Calculated properties

Task: estimate the hybrid DFT (HSE06) result for Bi substituting for In in Sc3InS (R-3m) (1 in 7) (remark: doubtful: it includes the strain energy of another functional's geometry).
Answer: substitution energy 0.54 eV

Q: What does MACE-MPA-0 (machine-learned potential) give for a Ni dopant on an Au site in tetragonal LaAu2Ge2 (#139) (1 in 10)?
A: The substitution energy is -0.15 eV.

Task: estimate the DFT-PBEsol result for a Sn dopant on a Ga site in tetragonal AgCd2GaTe4 (#121) (1 in 4).
Answer: substitution energy 0.91 eV

Q: What does DFT (r2SCAN) give for an In dopant on a Hg site in cubic mercuric fluoride (#225) (1 in 16)?
A: The substitution energy is -4.13 eV.

Task: estimate the SevenNet-0 (machine-learned potential) result for a Ge dopant on a Zn site in chalcopyrite zinc tin arsenide (#122) (1 in 8).
Answer: substitution energy 0.58 eV

Task: estimate the hybrid DFT (HSE06) result for Pb at a substitutional site in silver (1 in 27) (remark: doubtful).
Answer: substitution energy 0.08 eV

Task: estimate the DFT-PBEsol result for a Co dopant on a Rh site in rhombohedral AcRhH6 (#166) (1 in 4).
Answer: substitution energy 0.52 eV

Task: estimate the TPSS result for a C dopant on a N site (site 2 of 3) in rhombohedral Sc4In3N7 (#146) (1 in 14) (remark: doubtful: it includes the strain energy of another functional's geometry).
Answer: substitution energy 3.39 eV